Computed values

- LaAl2B (P6222), +2% uniaxial strain along [11-20], other dimensions held: PBE ⟨d_NN⟩ 2.444 Å, shortest B–neighbor distance in the first coordination shell 2.211 Å, longest center-to-vertex distance in the B coordination polyhedron 2.227 Å
- HfZrTi2O8 (Cmm2, no. 35), +1% strain along [100], no Poisson relaxation: r2SCAN ⟨d_NN⟩ 1.979 Å, shortest Zr–neighbor distance in the first coordination shell 2.081 Å, longest center-to-vertex distance in the Zr coordination polyhedron 2.107 Å
- CoNi2TeO6 (R3, no. 146), shear strain of +4.5% between the [11-20] and [0001] directions: PBE ⟨d_NN⟩ 1.997 Å, shortest Ni–neighbor distance in the first coordination shell 2.010 Å, longest center-to-vertex distance in the Ni coordination polyhedron 2.174 Å
- K2MnPI (Ima2, no. 46), (100)-plane biaxial strain: +3%, cell clamped out of plane: PBE (remark: not the ground state) ⟨d_NN⟩ 2.983 Å, shortest P–neighbor distance in the first coordination shell 2.374 Å, longest center-to-vertex distance in the P coordination polyhedron 2.374 Å
- Nb3W4 (Cm), +1.5% shear strain between [010] and [001]: PBE ⟨d_NN⟩ 2.759 Å, shortest Nb–neighbor distance in the first coordination shell 2.749 Å, longest center-to-vertex distance in the Nb coordination polyhedron 3.279 Å
- CuP2 (P21/c), +1.5% shear strain between [010] and [001]: PBE ⟨d_NN⟩ 2.229 Å, shortest P–neighbor distance in the first coordination shell 2.206 Å, longest center-to-vertex distance in the P coordination polyhedron 2.508 Å
- CuInS2, two-dimensional crystal: PBE ⟨d_NN⟩ 2.514 Å, thickness t measured between outermost atomic centres 2.963 Å, unit cell dimension a 4.061 Å, mean bond length between the S site and its 4 nearest neighbours 2.514 Å
- Sb2SeTe2 (R3m, no. 160), (0001)-plane biaxial strain: +1.6%, cell clamped out of plane: PBE+D3(BJ) ⟨d_NN⟩ 2.975 Å, shortest Te–neighbor distance in the first coordination shell 3.005 Å, longest center-to-vertex distance in the Te coordination polyhedron 3.193 Å
- GeBi2Te4, two-dimensional crystal, ε_biax = +2% in plane: PBEsol ⟨d_NN⟩ 3.016 Å, thickness t measured between outermost atomic centres 10.90 Å, shortest Ge–neighbor distance in the first coordination shell 2.840 Å, longest center-to-vertex distance in the Ge coordination polyhedron 2.840 Å
- HfNb5N6 (P-6m2, no. 187), at the lattice parameters of HfZr5N6: PBEsol ⟨d_NN⟩ 2.263 Å, mean bond length between the Nb site and its 6 nearest neighbours 2.265 Å
- LiAg (Pm-3m, no. 221), at the lattice parameters of LiPt: PBE ⟨d_NN⟩ 2.555 Å, mean bond length between the Ag site and its 8 nearest neighbours 2.555 Å
- Al2PAs (R3m), -3% biaxial strain in the (0001) plane, other dimensions held: PBE ⟨d_NN⟩ 2.374 Å, shortest P–neighbor distance in the first coordination shell 2.356 Å, longest center-to-vertex distance in the P coordination polyhedron 2.360 Å